Within PET-OMAD-S (machine-learned potential), a neutral gallium vacancy defect (Vac<sub>Ga</sub>) (next to 6 Cu) in Ga<sub>2</sub>Cu<sub>3</sub>NiHf<sub>2</sub> (P3m1, no. 156) (32-atom host supercell, chemical potentials taken from the elemental phases) is found to have a formation enthalpy of 2.47 eV.
Within HSE06, a neutral magnesium-on-sodium antisite (Mg<sub>Na</sub>) in ordered K<sub>0.5</sub>Na<sub>0.5</sub>MgBi (P4mm, no. 99) (24-site supercell) (remark: doubtful) is found to have a total spin magnetic moment of the cell of 0.250 Bohr magnetons and a largest on-site spin moment of 0.030 Bohr magnetons.